First-principles data

bare Ni(111), ordered monolayer of the amine C8H19N (R-NH2 → RNH2*, R = octyl), 5.5 molecules per nm², 2 per cell by BEEF-vdW on rev-vdW-DF2 geometries (remark: not checked against measurements; uncertain by about 0.2 μB; not every molecule is bonded to the surface) -> adsorption-induced change in the spin magnetic moment of the ferromagnetic slab -0.1 μB per molecule
clean cobalt (0001) surface, ordered monolayer of the phosphonic acid C18H39O3P (R-PO(OH)2 → RPO3* + H2, R = octadecyl), 3.81 molecules/nm², 1 per cell by rev-vdW-DF2 (remark: not checked against measurements; uncertain by about 0.2 μB) -> adsorption-induced change in the spin magnetic moment of the ferromagnetic slab 0.2 μB per molecule